Calculated properties

compound	case	theory	result
monoclinic-phase HfO2(-111) without adsorbates	recoil ejection of Hf from the surface, kick along the outward normal to the Hf atom, which has 6 Hf-O bonds to the surface and lies 0.91 Å below the highest atom, 1.31 nm² cell at 0 K, one trajectory after a recoil of 17.38 eV, the departing fragment being the kicked atoms with any ligands that hung on them, less any that have broken away	r²SCAN molecular dynamics	magnetic moment within the departing fragment's atomic spheres (at 143.48 fs) 0.00 μB; magnetic moment within the departing fragment's atomic spheres (at 187.42 fs) 0.00 μB; magnetic moment within the departing fragment's atomic spheres (at 246.3 fs) 0.00 μB
fluorinated rutile GeO2(110), with 5.6 terminal F and 5.6 bridging F per nm²	recoil ejection of Ge from the surface, kick along the outward normal to the Ge atom, which has 4 Ge-O and 2 Ge-F bonds to the surface and lies 1.96 Å below the highest atom, 1.07 nm² cell at 0 K, one trajectory after a recoil of 17.16 eV, the departing fragment being the kicked atoms with any ligands that hung on them, less any that have broken away	r²SCAN molecular dynamics	magnetic moment within the departing fragment's atomic spheres (at 94.39 fs) 0.16 μB; magnetic moment within the departing fragment's atomic spheres (at 111.81 fs) 0.00 μB; magnetic moment within the departing fragment's atomic spheres (at 129.59 fs) 0.00 μB